Computed values

- GeSi3 [Pmn21], (100) surface, 11.6 Å film, hydrogen-capped: PBEsol valence band maximum below the vacuum level 4.54 eV
- In2AlSb3(1 0 0) surface [I-4m2], 4.6 Å film: PBEsol+D3(BJ) valence band maximum below the vacuum level 4.71 eV
- Ta2O5 (tantala) [Pmmn], (0 1 0)-oriented surface, 6.6 Å film: optB86b-vdW valence band maximum below the vacuum level 5.79 eV
- TiSnS4, thin film exposing the (110) face, about 8 Å thick (on the ordered crystal's own axes), with Se for the outermost S: r2SCAN valence band maximum below the vacuum level 6.28 eV
- Sc2Se3 (scandium(III) selenide) [Pnma], (0 1 0)-oriented surface, 3.8 Å film: PBE valence band maximum below the vacuum level 6.25 eV
- Hg6Si2O7, Zn dopant on a Hg site (site 2 of 2) in a sheet, 8.33% Zn: PBE+D3(BJ) valence band maximum below the vacuum level 5.52 eV
- CdZn2S3(1 0 0) surface [I-4m2], 3.9 Å film: PBE+U valence band maximum below the vacuum level 6.08 eV
- SnSi(1 0 0) surface [Pmma], 4.2 Å film, hydrogen-capped: PBE+D3(BJ) valence band maximum below the vacuum level 4.98 eV
- CdI2 (cadmium iodide), 2D sheet: rSCAN valence band maximum below the vacuum level 6.78 eV
- cubic magnesium germanide(1 1 1) surface, 7.3 Å film: PBEsol valence band maximum below the vacuum level 3.41 eV
- HgZnSSe [P3m1], (11-20) surface, 8.0 Å film: r²SCAN+D3(BJ) valence band maximum below the vacuum level 5.88 eV
- rock salt strontium sulfide(1 1 0) surface [Fm-3m], 8.5 Å film: PBEsol valence band maximum below the vacuum level 4.21 eV
- InGaSe2 [Cm], 2D sheet, 3 layers: HSE06@PBE (remark: doubtful) valence band maximum below the vacuum level 5.43 eV
- BN (boron nitride) [P-6m2], 2D sheet, 1 layer: AM05 valence band maximum below the vacuum level 5.94 eV
- Sc5InN6(0 1 0) surface [Cmmm], 20.5 Å film: vdW-DF-cx valence band maximum below the vacuum level 3.82 eV
- CaSO4 (calcium sulfate) [F-43m], (1 1 0)-oriented surface, 6.0 Å film: PBEsol valence band maximum below the vacuum level 7.44 eV
- rock salt calcium selenide(1 1 0) surface [Fm-3m], 10.4 Å film: MS2 valence band maximum below the vacuum level 4.39 eV
- AlN (aluminum nitride), (10-10)-oriented surface, 5.4 Å film: PBEsol valence band maximum below the vacuum level 5.81 eV [expt.: AlN (P63mc): ionisation energy = 9.5 eV (air-exposed epitaxial film, unchanged after sputter and anneal, synchrotron ARUPS)]
- CdZnS2 [P63mc], (10-10) surface, 3.5 Å film: PBE valence band maximum below the vacuum level 5.79 eV
- K4ZnP2(11-20) surface [R-3m], 5.6 Å film: HSE06@PBE valence band maximum below the vacuum level 2.47 eV
- θ-aluminum oxide(1 0 0) surface [C2/m], 17.2 Å film: PBE valence band maximum below the vacuum level 7.04 eV
- CdAs [Pbca], (001) surface, 8.2 Å film: HSE06@PBE valence band maximum below the vacuum level 4.93 eV
- wurtzite BeO [P63mc], (10-10) surface, 4.7 Å film: HSE06@PBE valence band maximum below the vacuum level 8.25 eV
- In2SeS [Cm], 2D sheet, 1 layer: r²SCAN+D3(BJ)-ATM (remark: doubtful) valence band maximum below the vacuum level 6.51 eV
- monoclinic gallium(III) oxide(1 0 0) surface, 6.0 Å film: PBEsol valence band maximum below the vacuum level 7.10 eV
- CaH2 (calcium hydride) [Fm-3m], (1 1 0)-oriented surface, 17.1 Å film: PBEsol valence band maximum below the vacuum level 2.68 eV
- GeSe2 (germanium diselenide) [I-42d], (1 1 0)-oriented surface, 8.5 Å film: LDA valence band maximum below the vacuum level 6.29 eV
- half-Heusler hafnium nickel tin(1 1 0) surface [F-43m], 4.3 Å film: PW91 valence band maximum below the vacuum level 3.96 eV
- CdZnTe2(11-20) surface [P3m1], 8.8 Å film: HSE06@PBE valence band maximum below the vacuum level 5.84 eV
- Sn2S3Se [Pm], 2D sheet, 1 layer: PBE+D3(BJ) (remark: doubtful) valence band maximum below the vacuum level 6.40 eV
- MgBe3O4 [Cm], (010) surface, 4.3 Å film: PBE0@PBE valence band maximum below the vacuum level 7.53 eV
- Cd2HgSTe2 [Imm2], (010) surface, 4.5 Å film: LDA valence band maximum below the vacuum level 5.51 eV